Compound	Case	Method	Remark	Core-level O 1s binding-energy shift (relative to its element's mean in the defect-free film) [eV]
a-In–Ga–Zn–O with cation ratio In:Ga:Zn = 1:4:1	O atom (neighbours Ga at 1.86 Å (which has 4 O), Ga at 1.92 Å (5 O), In at 2.09 Å (5 O)), defect-free, melt-quenched sample 2	LAK ΔSCF on r²SCAN geometries	not checked against measurements; a learned potential made the glass	0.30